HfSi4C3Ge2 (R3m)
functional: r2SCAN+rVV10
remark: doubtful: it includes the strain energy of another functional's geometry
formation energy: 0.1 eV/atom

calcium chloride (CaCl2), atomically thin sheet, -3% uniaxial strain in its plane, at right angles to a shortest lattice vector
functional: HSE06@PBE
electron affinity: 1.7 eV

hafnium tin oxide (HfSnO4) (Cmmm), -2.25% biaxial strain in the (001) plane
functional: GGA-PBEsol
lattice constant a: 6.621 Å
lattice constant b: 6.671 Å
lattice constant c: 3.246 Å
density: 8.365 g/cm³
mean distance to the nearest neighbour: 2.036 Å
shortest distance from O to its first shell of neighbours: 2.031 Å

G-phase Mg6Ni16Si7
functional: GGA-PBE
formation energy: -0.5 eV/atom

Ag3TaSe2Te2 (Cmm2)
functional: MS2
calculated smallest direct gap: 1.814 eV

yttrium scandium indium nitride (YSc4InN6) (C2/m), +2.4% biaxial strain in the (001) plane
functional: GGA-PBEsol
volume: 12 Å³/atom

ZrNbTi2Si4 (Pmmm), at 2.5 GPa
functional: PET-OMAD-S (machine-learned potential)
volume: 15 Å³/atom

magnesium cadmium mercury sulfide (MgCdHgS3) (P3m1)
functional: DFT-LDA
volume: 24 Å³/atom